Computed values

Within HSE06+D3, rhombohedral COTe (R3m, rhombohedral) (+2% uniaxial strain along [11-20], other dimensions held) (remark: doubtful) is found to have a hole mass (harmonic mean over directions) of 1.825 m_e. orthorhombic NaAg3HfS4 (Imm2, orthorhombic) was studied in MS0 (remark: doubtful), where its hole mass (harmonic mean over directions) equals 0.860 m_e.